Q: What does r²SCAN with HSE06 band edges give for H in an interstitial position (H_i) in HfAs8O18 in No. 15?
A: The zero phonon line (hole capture at charge -1) is 2.66 eV, the relaxation energy (hole capture at charge -1) is 1.23 eV, the mean phonon energy (hole capture at charge -1) is 58 meV, the lower bound on the Huang Rhys factor (hole capture at charge -1) is 21.1, the classical barrier to nonradiative capture (hole capture at charge -1) is 0.42 eV and the emission peak if radiative (hole capture at charge -1) is 1.43 eV.